CsLiZnS2 (space group I-4m2, No. 119); DFT-LDA; V/N 21.2 Å3/atom
TaVIr6Al4 (space group I4/mmm, No. 139); DFT (PBEsol); lowest q = 0 optical phonon frequency ν_opt (minus sign if imaginary) 88.72 cm⁻¹